Computed values

Cd5 Hg1 Se4 Te2 (space group P3m1) was studied in GGA-PBEsol, where its elastic constant C44 equals 11.89 GPa, its Poisson's ratio (Hill average) equals 0.368, its longitudinal speed of sound in a polycrystal equals 3.273 km/s, its transverse speed of sound in a polycrystal equals 1.496 km/s and its elastic Debye temperature equals 161.2 K.
Within r²SCAN+rVV10, Hf3 S3 Se2 Te1 (space group P3m1) (remark: without LO-TO splitting) is found to have a top optical phonon of 318 cm⁻¹.
Within MACE-MPA-0+D3(BJ) (machine-learned potential), As2 Ga3 P1 (space group P3m1) (+1.5% uniaxial strain along [0001], other dimensions held) is found to have an energy relative to the unstrained cell of 2.235 meV/atom and a uniaxial stress, positive in tension of 2.147 GPa.
Within HSE, CsRbC2N2 (space group Pmm2) (remark: doubtful: the cell and its end members may not have kept one structure) is found to have an energy of mixing from RbCN and CsCN in the Pmmn structure of 8.508 meV/atom.
diyttrium carbide electride (+1.6% biaxial strain in the (0001) plane) was studied in r²SCAN+D3(BJ)-ATM, where its theoretical band gap equals 0.00 eV. As measured, unstrained Y2C (R-3m) has a band gap of 0 eV (metallic, no gap).
Within r²SCAN+SOC, Au3 Pt1 (space group Pmm2) is found to have a theoretical band gap of 0.00 eV.
Within LDA, Ag4 Sb1 Sn1 (space group P4/mmm) is found to have an energy of formation of 0.08 eV per atom.
Within OFR2, Ti4GeC2Sb (space group P-6m2) is found to have a theoretical band gap of 0.00 eV.